DFT results

According to vdW-DF, In4GaScN6 [Pmm2] has a reciprocal of the direction-averaged inverse hole effective mass of 0.301 mₑ.

At the LDA level, C2H8ClNOPb [P-1] (remark: doubtful) shows a reciprocal of the direction-averaged inverse hole effective mass of 5.873 mₑ.

According to PBEsol+D3(BJ), SrMgS2O8 [R-3] has a reciprocal of the direction-averaged inverse hole effective mass of 2.865 mₑ.

At the SCAN level, LaLiCdAs2 [P3m1] ((0001) biaxial strain, ε_∥ = +1.5%, ε_⊥ = 0) shows a reciprocal of the direction-averaged inverse hole effective mass of 0.254 mₑ.